1. Ag2ZnGeS4 [I-4], +0.75% biaxial strain in the (001) plane: HSE06@PBE theoretical band gap 2.07 eV; vs experimental value: unstrained Ag2ZnGeS4 (phase not stated): band gap 2.5 eV (powder)